{"formula": "Pt5S3Se6Te", "sg": "P3m1", "case": "+1.5% biaxial strain in the (0001) plane", "xc": "v2-sregTM", "average DOS within approximately ±0.4 eV of the Fermi level [states/eV per atom]": 0.267}
{"formula": "PdMoWV", "sg": "No. 99", "case": "P4mm site ordering, fraction of unlike pairs = 43%", "xc": "HISS", "average DOS within approximately ±0.4 eV of the Fermi level [states/eV per atom]": 0.466}
{"formula": "WHfSi2C4", "sg": "No. 156", "case": "P3m1 site ordering, fraction of unlike pairs = 30%", "xc": "vdW-DF2", "average DOS within approximately ±0.4 eV of the Fermi level [states/eV per atom]": 0.331}
{"formula": "Be3MoN3", "sg": "Cmcm", "xc": "GAM", "average DOS within approximately ±0.4 eV of the Fermi level [states/eV per atom]": 0.280}
{"formula": "TaCoTe5", "sg": "Cmcm", "xc": "rVV10", "remark": "doubtful", "average DOS within approximately ±0.4 eV of the Fermi level [states/eV per atom]": 0.644}
{"formula": "In2Cu5", "sg": "No. 66", "xc": "HSE", "average DOS within approximately ±0.4 eV of the Fermi level [states/eV per atom]": 0.248}
{"formula": "Sn2Si4C5Ge", "sg": "Pmm2", "case": "at 15 GPa", "xc": "LDA", "average DOS within approximately ±0.4 eV of the Fermi level [states/eV per atom]": 0.089}
{"formula": "CdTa4C3", "sg": "No. 194", "xc": "GGA-PBEsol", "average DOS within approximately ±0.4 eV of the Fermi level [states/eV per atom]": 0.291}
{"formula": "RuHfTa6", "sg": "No. 69", "xc": "GGA-PBEsol", "average DOS within approximately ±0.4 eV of the Fermi level [states/eV per atom]": 1.002}
{"formula": "HfTl2MgTe4", "sg": "No. 132", "xc": "SCAN", "average DOS within approximately ±0.4 eV of the Fermi level [states/eV per atom]": 0.223}
{"formula": "MnPd2", "sg": "No. 62", "xc": "r²SCAN", "remark": "not the ground state", "average DOS within approximately ±0.4 eV of the Fermi level [states/eV per atom]": 0.399, "DOS spin polarization near EF [%]": -12.43, "maximum local spin moment [μB]": 4.105, "expt.": "ordered moment = 4 μB (orthorhombic, powder, for Mn, sample with 32 at% Mn, neutron diffraction)"}
{"formula": "GeSeS", "sg": "No. 127", "xc": "r²SCAN", "average DOS within approximately ±0.4 eV of the Fermi level [states/eV per atom]": 0.082}
{"formula": "TiSn3S7Te", "sg": "P3m1", "xc": "HSE", "average DOS within approximately ±0.4 eV of the Fermi level [states/eV per atom]": 0.169}
{"formula": "GaIn3Zn2Mg12", "sg": "No. 174", "case": "under biaxial strain of +3% in the (10-10) plane", "xc": "LAK", "average DOS within approximately ±0.4 eV of the Fermi level [states/eV per atom]": 0.365}
{"formula": "Bi2Sn3Sb6", "sg": "R3m", "case": "at 2 GPa", "xc": "SCAN", "average DOS within approximately ±0.4 eV of the Fermi level [states/eV per atom]": 0.413}
{"formula": "Ta8Nb2Pd", "sg": "C2/m", "xc": "EV93", "average DOS within approximately ±0.4 eV of the Fermi level [states/eV per atom]": 0.966}
{"formula": "Cu4Ni", "sg": "No. 84", "case": "at 12 gigapascals", "xc": "SCAN", "average DOS within approximately ±0.4 eV of the Fermi level [states/eV per atom]": 0.442}
{"formula": "Zn2Fe", "sg": "No. 139", "case": "UUD spin structure", "xc": "LDA", "average DOS within approximately ±0.4 eV of the Fermi level [states/eV per atom]": 0.739, "DOS spin polarization near EF [%]": -11.56, "maximum local spin moment [μB]": 2.237, "energy relative to the FM-initialized state [meV per Fe atom]": 177.8}
{"formula": "Ta7NbC4", "sg": "Pm", "xc": "rev-vdW-DF2", "average DOS within approximately ±0.4 eV of the Fermi level [states/eV per atom]": 0.282}
{"formula": "In2AuNi11Sc2", "sg": "No. 139", "xc": "MGGAC", "average DOS within approximately ±0.4 eV of the Fermi level [states/eV per atom]": 0.559, "DOS spin polarization near EF [%]": -54.49, "maximum local spin moment [μB]": 0.378}
{"formula": "Co3Ru2Si10", "sg": "No. 166", "case": "at 10 gigapascals", "xc": "LAK", "average DOS within approximately ±0.4 eV of the Fermi level [states/eV per atom]": 0.299}
{"formula": "Co2Ti2SiGe", "sg": "No. 26", "case": "Pmc21 site ordering, fraction of unlike pairs = 25%", "xc": "GGA-PBEsol", "average DOS within approximately ±0.4 eV of the Fermi level [states/eV per atom]": 0.768}
{"formula": "Cu3ZnO4", "sg": "No. 223", "xc": "GGA-PBEsol", "average DOS within approximately ±0.4 eV of the Fermi level [states/eV per atom]": 0.396}
{"formula": "Au2Pt9Mn", "sg": "No. 123", "xc": "r2SCAN+SOC", "average DOS within approximately ±0.4 eV of the Fermi level [states/eV per atom]": 0.828, "maximum local spin moment [μB]": 3.990, "largest single-atom μ_orb (magnitude) [μB]": 0.019}